Computed values

1. monoclinic NiCoZr2 (010) [P2_1/m], 8.0 Å film: HSE work function 3.94 eV
2. cubic Te (tellurium) [Pm-3m], (001) face, 13.0 Å film: r²SCAN mean distance to the nearest neighbour 3.102 Å, distance between the film's outermost nuclei 9.467 Å, shortest distance between two atoms 3.016 Å